r²SCAN gives Y6CO2N3 (C2/m, monoclinic) a number of electrons in occupied 4d states per Y atom of 1.6, a band center ε_4d − EF of occupied Y states of -3.63 eV, a number of electrons in occupied 2p states per C atom of 3.4, a band center ε_2p − EF of occupied C states of -2.01 eV, a number of electrons in occupied 2p states per O atom of 4.9 and a band center ε_2p − EF of occupied O states of -5.68 eV.

r²SCAN gives RbF3 (P212121) a volume per atom of 18 A^3/atom.

r2SCAN+rVV10 predicts that TaCs2At6 (I4/mmm, tetragonal) has an electron effective mass m* of 1.40 m0.

r²SCAN predicts that Sr2Ir4Sn3Sb (P-4m2) has a ρλ along the worst axis of 54.7 ×10⁻¹⁶ Ω m².

HSE predicts that YIn3Br6 (P21/c) has a computed band gap of 3.4 eV.

r2SCAN+rVV10 predicts that CaPb4Te5 (I4/mmm) has a DOS effective mass md* of the conduction band of 0.86 m0, a conduction band effective density of states Nc at room temperature of 2e+19 cm⁻³, an energy separation to the next conduction band of 0.03 eV, a hole effective mass mh* of 0.22 m0, a hole DOS effective mass of 0.87 m0 and an effective density of states at the valence band edge at room temperature of 2e+19 cm⁻³.

r²SCAN predicts that Sc4AuInC2 (P-6m2) has a first-neighbor distance r(Sc–C) of 2.28 angstrom, a first-neighbor distance r(Sc–Au) of 2.92 angstrom and a first-neighbor distance r(Sc–In) of 3.21 angstrom.

r2SCAN+rVV10 gives C13H15NO (P-1, triclinic) a mean Bader basin volume V_Bader of C of 9.0 Å^3, a mean Bader basin volume V_Bader of H of 6.3 Å^3, a mean Bader basin volume V_Bader of O of 18.7 Å^3 and a mean Bader basin volume V_Bader of N of 14.6 Å^3.

r²SCAN gives Ti6WCo5 (Cmmm) a net magnetization of 0.3 Bohr magnetons per atom.

r²SCAN predicts that InAu6Cu (Amm2, orthorhombic) has a DOS at the Fermi level of 0.29 per eV per atom.

r²SCAN gives Cm6WO12 (R-3, rhombohedral) a first-neighbor distance r(W–O) of 1.94 angstrom and a Cm–O nearest-neighbor distance of 2.27 angstrom.

r²SCAN predicts that LuSr2SbO6 (C2/m, monoclinic) has an electron effective mass m* of 0.41 m0.

r²SCAN predicts that UCrS3 (Pnma, orthorhombic) has a magnetization of 0.71 T and a spin polarisation at the Fermi level of 100 %.

r²SCAN gives Al2CuFe2 (R-3m, rhombohedral) a spectral reflectance R(λ) at 450 nm of 49 %, a spectral reflectance R(λ) at 550 nm of 56 %, a spectral reflectance R(λ) at 633 nm of 53 % and a spectral reflectance R(λ) at 650 nm of 54 %.

r2SCAN+rVV10 gives Sr2B2S5 (P1, triclinic) a hull distance of 80 meV per atom, a cohesion energy of 4.89 eV atom⁻¹ and a crystal density of 2.66 g/cm³.

r2SCAN+rVV10 gives FeK3As2 (Ibam, orthorhombic) a first-neighbor distance r(Fe–As) of 2.48 angstrom, a nearest-neighbour spacing d(K–K) of 3.17 angstrom and a first-neighbor distance r(K–As) of 3.24 angstrom.